DFT results

polar o-phase of HfO$_{2}$ (Pca2₁), (001) film, ε$_{xx}$ = ε$_{yy}$ = +3% by r2SCAN+rVV10 → mass density ρ 10.112 g cm⁻³, effective frequency of the polar phonons 273 cm^-1
amorphous oxide of Ga and Zn in the atomic ratio 2:1, Zn atom (bonded to 4 O; 3.14 Å from the defect) at an O vacancy (charge +2; the missing O was bonded to 1 Ga and 2 Zn; nearest metals Ga at 1.9 Å, Zn at 2.9 Å, Ga at 2.9 Å, Zn at 3.0 Å and Zn at 3.1 Å) by HSE06 on r2SCAN geometries (remark: such values missed their lab check; a learned potential made the glass; the sign means little, as η is near 1) → ⁶⁷Zn quadrupole coupling C_Q (eQV_zz/h) -36.9 MHz
beryllium- and silicon-codoped wurtzite AlN, with 16.7% and 16.7% of cation sites occupied, respectively, 0 GPa, Al$_{32}$Be$_{8}$Si$_{8}$N$_{48}$ quasirandom supercell, single configuration by HSE06 (remark: this method missed its lab check) → calculated band gap (counting any defect levels) 5.2 eV
a-In-Ga-Zn-O (In:Ga:Zn = 10:1:1) containing an O_i defect, site relaxing to a peroxide at q = 0, first O: d(O–In) = 2.28, 2.28 Å, second O: d(O–Ga) = 1.92 Å, d(O–In) = 2.23, 2.60 Å by r2SCAN (remark: a learned potential made the glass; not checked against measurements, and a related check on crystals missed; one site in one model; includes a lasting rearrangement of the glass) → E(0/2-) - E$_{VBM}$ 0.57 eV
diffusion of the Mo vacancy in bulk tetragonal MoSi2 by RPBE (remark: the same calculation in r2SCAN missed its lab check) → activation barrier for migration 5.33 eV
amorphous SiBCN with 8% H (modelled as Si28B24N54C8H10), reaction B-N + H2 → B-H + H-N of one molecule with one B-N bond, at one 1.49 Å bond picked as typical, with the attacked B bonded to 2 N and 1 C, and the leaving N to 1 B and 2 Si at angles of 104° and 129° to the bond by PBE0-D3(BJ) on r2SCAN+rVV10 geometries (remark: the glass is a bond-switching model; this glass's gap and easiest reactions may be those of defects) → calculated zone-centre energy gap of the cell prior to the molecule's arrival 4.30 eV, calculated zone-centre energy gap of the cell before the neighbouring molecule reacts 4.30 eV, calculated electronic gap of the cell at k = 0 in the transition state (TS) 4.32 eV, calculated Γ–Γ gap of the periodic cell in the product configuration 4.29 eV
amorphous InGaZnO4 (cooled at 3 K/ps), O atom (bonded to 1 In and 2 Ga; 3.10 Å from the defect) at an O vacancy holding one H (charge +1; as H on metal; the missing O was bonded to 2 In and 1 Zn; nearest metals Zn at 1.8 Å, In at 2.1 Å, In at 2.1 Å, Ga at 3.3 Å and Zn at 3.5 Å) by r2SCAN (remark: such values missed their lab check; a learned potential made the glass) → C_Q (e²qQ/h) of ¹⁷O 5.49 MHz, η$_{Q}$ 0.61
Sc-doped zinc-blende AlN (66.7% of cations replaced), 0 GPa, Sc$_{32}$Al$_{16}$N$_{48}$ quasirandom supercell, single configuration by LDA (remark: not checked against measurements) → energy relative to the rock salt phase 421.0 meV per formula unit
HfO$_{2}$ in the tetragonal P42/nmc phase with 3.12% indium and 3.12% niobium substitution on the cation sublattice, 0 GPa, Hf$_{30}$InNbO$_{64}$ quasirandom supercell, single configuration by r2SCAN (remark: the same calculation in r2SCAN+rVV10 missed its lab check; the tetragonal cell is distorted, and is tetragonal only on average; functionals disagree widely) → direction-averaged clamped-strain static permittivity 59.1, lowest principal static κ at fixed strain 17.5, intermediate principal value of the clamped static dielectric tensor 70.3, highest principal static k value at fixed strain 89.4
an interstitial O2 molecule in amorphous In-Ga-Zn oxide (In:Ga:Zn = 2:3:1), charge 0, as a triplet O2 molecule, with O bonded to In at 2.56 Å, and O bonded to no metal by r2SCAN (remark: a learned potential made the glass) → O–O bond length 1.211 Å, highest harmonic vibrational frequency of the defect atoms (host fixed) 1525 cm^-1, mean Bader atomic charge Q$_{B}$ of the specified O atoms -0.07 e
CoSi (P213), free-standing 0.22 nm thick (100) film, 4 atomic layers, both faces Co/Si-terminated and cut 0.87 Å above the next Co/Si layer by PBEsol on rescaled r2SCAN geometries (remark: not checked against measurements; the relaxation wasn't fully converged) → energy per atom relative to the bulk crystal at 0 K 1.337 eV/atom, excess energy per unit nominal surface area at 0 K 2.23 J/m²
the gas-phase dissociative ionization e⁻ + CrOF2 → CrOF + F⁺ + 2 e⁻ by PBE0-D3(BJ)//ωB97X-D3(BJ) (remark: not checked against measurements) → thermochemical threshold at 0 K 22.22 eV
hcp Ca by RPBE + Boltzmann transport → electron-phonon resistivity at 373 K along [100] 10.3 micro-ohm cm, phonon-limited electrical resistivity along c at 373 K 8.01 micro-ohm cm, direction-averaged phonon-limited resistivity at 373 K 9.38 micro-ohm cm
outward B diffusion step at the NiAl(110) surface terminated by Al and Ni, boron at 1.4 atoms per nm², moving from its lowest energy minimum at depths of 2.15 to 4.3 Å to its lowest at depths up to 2.15 Å by r2SCAN+rVV10 on rescaled rev-vdW-DF2 geometries (remark: not checked against measurements; a whole plane shifted sideways, so it may depend on the slab's size) → overall barrier height excluding zero-point energy 0.05 eV
[1$\bar{1}$0]-tilt symmetric (332) grain boundary in WSi$_{2}$ (C11b structure) by r2SCAN → nearest-neighbor Si-Si distance (shortest) 2.39 Å, minimum Si–W separation 2.39 Å, nearest-neighbor W-W distance (shortest) 3.11 Å
clean W(110), MoF6 adsorbed on a full inhibitor layer of butanethiol (bound by BuSH → C4H9* + S* + ½ H2; 2.7 per nm²), surface cell area 1.48 nm² by optB88-vdW//r2SCAN+rVV10 (remark: not checked against measurements; the inhibitors move aside, over an unknown barrier) → energy change on adsorption of the intact molecule (negative if bound) -2.07 eV